Calculated properties

At the r²SCAN level, Li_i at the core of the undissociated screw dislocation in cubic GaP (F-43m, no. 216) (Burgers vector 1/2⟨110⟩, line along ⟨110⟩, core structure: glide set, reconstructed with a double period, one defect per 15.4 Å of line) (remark: not checked against measurements) shows a transition level above the bulk valence band (+1/0, at the core) of 0.65 eV and a transition level above the bulk valence band (0/-1, at the core) of 0.88 eV.